gas-phase reaction Mo(NtBu)2(OtBu)2 → Mo(NtBu)2(OH)(OtBu) + Me2C=CH2
functional: PBE0-D3(BJ)//ωB97M-V
remark: not checked against measurements
one-step activation enthalpy at 298 K: 219.8 kJ/mol

H-precovered In0.25Ga0.75N(0001), reaction site excepted, reaction NH3(g) + CH3* → NH2* + CH4(g) (exchange with a surface group; the molecule's H atom bonds to the surface group's C atom, and the rest of the molecule stays on the surface) at a surface Ga atom, H on 3 of every 4 surface atoms, including a neighbouring Ga, 1.11 nm² slab cell
functional: transition-state theory on RPBE//r2SCAN+rVV10
remark: not checked against measurements; one random arrangement of the alloy
log10 of the reaction rate per free site in s⁻¹ from the gas at 1 Torr and 700 °C: -0.4
log10 of the reaction rate per free site in s⁻¹ from the gas at 1 Torr and 900 °C: 0.1
log10 of the reaction rate per free site in s⁻¹ from the gas at 1 Torr and 1100 °C: 0.4
log10 of the rate coefficient in s⁻¹ for crossing the barrier out of the adsorbed state at 700 °C: 5.8
log10 of the rate coefficient in s⁻¹ for crossing the barrier out of the adsorbed state at 900 °C: 7.0
log10 of the rate coefficient in s⁻¹ for crossing the barrier out of the adsorbed state at 1100 °C: 7.8

baddeleyite (ZrO2), C at an interstitial site, most favourable atomic arrangement for each defect charge
functional: r2SCAN
remark: not checked against measurements
lowest principal elastic dipole moment at charge +2 and EF = Ev (positive sign: defect expands the lattice): 3.5 eV
second-largest principal value of the elastic dipole tensor Pij at q = +2 with the Fermi level at the valence band edge (positive sign for expansion): 7.5 eV
maximum eigenvalue of the elastic dipole tensor Pij for q = +2 and EF = E_VBM (positive = expansive): 12.2 eV

a-SiO2 with CH3 bonded to surface Si at 4.1 groups/nm², O atom (in a molecule with no bond to the surface; bonded to C and Hf) of intact adsorbed Hf(MeCp)2Me(OMe), adsorbate coverage of 0.69 per nm²
functional: PBEsol ΔSCF on r2SCAN+rVV10 geometries
remark: its lab check passed, but had no case like this; one small patch, and a learned potential made the glass
O 1s XPS peak position on a binding-energy scale zeroed at the adsorbate-free surface's vacuum level and calibrated with one measured line: 535.81 eV
XPS chemical shift of O 1s from the substrate component: -1.49 eV

carbon replacing one host atom in the outermost plane of the ruthenium (10-10) surface, C moves off-site on relaxation
functional: rev-vdW-DF2
remark: this method missed its lab check on pure metals
formation energy of substitutional C at the Ru site with respect to CH4(g) − 2 H2(g) and Ru(s): 2.41 eV
energy change on moving the impurity to this site from an equivalent site 4.6 Å below the surface: -2.15 eV

zinc-blende Ge0.5Si0.5, Fe at an interstitial site
functional: HSE06
remark: a lower state may be missing; less sure for a partly filled d or f shell; this method missed its lab check
charge-state transition level (0/1+) referenced to the VBM: 0.66 eV
charge-state transition level (0/1+) under the CBM: 0.44 eV

V-substituted 2H-MoS2 (P63/mmc, 2% of Mo replaced, N_V = 3.7×10²⁰ cm⁻³), bulk layered compound, periodic impurities in the neutral charge state, lattice vectors from r2SCAN+rVV10 before doping, SOC off
functional: LAK on r2SCAN+rVV10 geometries
remark: not checked against measurements
energy of the conduction valley at K relative to the band edge (undoped host): 0.038 eV
change on doping in the energy of the conduction valley at K relative to the band edge: -0.011 eV

gas-phase reaction Fe(dmap)3 + H2O → Fe(OH)(dmap)2 + Hdmap, dmap: 1-dimethylamino-2-propoxo
functional: transition-state theory on PBE0-D3(BJ)
remark: not checked against measurements; the saddle lies below the separated products; the reactants first form a complex; the barrier from the reactants' complex may be much higher
log10(k_obs/s⁻¹) under pseudo-first-order conditions, 100 Pa co-reactant, 200 °C: 1.2
log10(k_obs/s⁻¹) under pseudo-first-order conditions, 100 Pa co-reactant, 300 °C: 1.3
log10(k_obs/s⁻¹) under pseudo-first-order conditions, 100 Pa co-reactant, 400 °C: 1.3

BaAl2Si2 [No. 139], at the r2SCAN equilibrium geometry
functional: r2SCAN+SOC
ρ₀λ product along a (constant mean free path approximation): 37.8 ×10⁻¹⁶ Ω m²
ρλ along the c axis at constant λ: 43.6 ×10⁻¹⁶ Ω m²
ratio λ/⟨σ⟩ of mean free path to direction-averaged conductivity (constant λ): 39.5 ×10⁻¹⁶ Ω m²

amorphous In-Ga-Zn-O (In:Ga:Zn = 3:1:2), hydroxyl's H at interstitial H (charge -1; with two electrons trapped on metals)
functional: r2SCAN
remark: such values missed their lab check, which had only other elements; a learned potential made the glass; most sites may ionize in a larger cell; some sites aren't minima in HSE06; some sites include a lasting rearrangement of the glass; most sites are probably less stable than at charge +1
mean magnitude of the ²H quadrupolar coupling constant C_Q over 20 sites: 0.251 MHz
smallest absolute ²H quadrupole coupling constant C_Q among 20 sites: 0.144 MHz
max. absolute ²H QCC (C_Q, 20 sites): 0.294 MHz
1σ scatter of absolute ²H C_Q values over 20 sites: 0.033 MHz
²H nuclear quadrupole coupling constant C_Q for H on O coordinated to 2 In and 1 Zn (mean absolute value, 6 sites): 0.263 MHz
²H nuclear quadrupole coupling constant C_Q for H on O coordinated to 1 In and 1 Ga (mean absolute value, 3 sites): 0.275 MHz

reaction Rh(CH2CHCH2)(CO)2(g) + 17/2 O3(g) → Rh(s) + 5 CO2(g) + 2 H2(g) + 17/2 O2(g) + 1/2 H2O(g)
functional: ωB97M(2) with measured sublimation enthalpies
remark: the same calculation in ωB97M-V missed its lab check
reaction enthalpy at 298 K: -34.82 eV

amorphous In-Ga-Zn-O (In:Ga:Zn = 1:1:4), H atom (of a hydroxyl; nearest O at 0.998 and 1.59 Å; its O has Zn at 2.07 Å (which has 4 O), In at 2.22 Å (5 O)) at interstitial H (charge +1; as a hydroxyl; nearest metals Zn at 2.5 Å, In at 2.6 Å, Ga at 2.7 Å, In at 2.8 Å and Zn at 2.9 Å)
functional: LAK on r2SCAN geometries
remark: such values missed their lab check, which had only other elements; a learned potential made the glass
²H QCC (C_Q): 0.189 MHz
quadrupole asymmetry parameter η: 0.09

amorphous Ga2O3 (a-Ga2O3), Ga atom (neighbours O at 1.82, 1.84, 1.92 and 2.04 Å; nearest metal Ga at 2.83 Å; 1.94 Å from the defect) at an O vacancy (charge +1; the missing O was bonded to 2 Ga; nearest metals Ga at 1.8 Å, Ga at 1.9 Å, Ga at 2.6 Å, Ga at 3.6 Å and Ga at 3.6 Å)
functional: HSE06 on r2SCAN geometries
remark: a learned potential made the glass; the structure isn't a minimum in HSE06; this form is never the stable one in HSE06
spin-up minus spin-down s-electron count in the atomic PAW sphere: 0.014 electrons
np↑ − np↓ within the atomic PAW sphere: 0.034 electrons
d-orbital spin population in the atom's PAW sphere: 0.011 electrons

NH2 on the clean rutile SnO2(110) surface, molecular adsorption, coverage 0.78 nm⁻²
functional: r2SCAN+rVV10
Bader charge on the adsorbate (net, positive for electron loss): 0.10 e
E_vac(after adsorption) − E_vac(before adsorption): -0.65 eV
adsorbate magnetic moment, Hirshfeld spin analysis, magnitude: 0.91 Bohr magnetons

β-Si3N4, B on the Si site, [defect] = 1×10²⁰ cm⁻³, q = -1, ignoring scattering from mobile carriers
functional: PBEsol (partly with r2SCAN force constants) + T-matrix and Boltzmann transport
remark: the same calculation in r2SCAN missed its lab check on dopants that give free carriers; this method makes the pure crystal's conductivity far too high
average mass-only phonon-defect scattering rate at 2 THz: 0.056 ns⁻¹
average mass-only phonon-defect scattering rate at 3 THz: 0.34 ns⁻¹
average mass-only phonon-defect scattering rate at 4 THz: 0.77 ns⁻¹
average mass-only phonon-defect scattering rate at 6 THz: 4.6 ns⁻¹
average mass-only phonon-defect scattering rate at 8 THz: 16 ns⁻¹
average mass-only phonon-defect scattering rate at 12 THz: 25 ns⁻¹

Σ5 (210)[001] symmetric tilt grain boundary in CsCl-type RuAl containing interstitial H, area per solute atom of 1.19 nm²
functional: PBEsol
remark: not checked against measurements
change in Griffith work of interfacial separation per solute atom (Rice-Wang, negative if embrittling), solute kept at the site where cleavage finds it: -0.59 eV